Computed values

Q: What does r2SCAN+rVV10 give for the reaction HfCl4 → HfCl3* + Cl* at a full inhibitor layer of isopropanol (bound by iPrOH → C3H7O* + ½ H2; 3.8 per nm²), less one molecule per cell, on clean Ru(0001) (1.57 nm² supercell) (remark: not checked against measurements; the inhibitors move aside, over an unknown barrier)?
A: The ΔE_rxn (separated reactants → adsorbed products) is -2.36 eV.

Q: What does r2SCAN meta-GGA give for substitutional N on the O site in amorphous In-Zn-O (In:Zn = 5:1) (0 charge state, N coordinated by two Zn (1.88, 1.91 Å) and one In (2.07 Å)) (remark: a learned potential made the glass)?
A: The net Bader charge of that nitrogen atom is -1.12 e.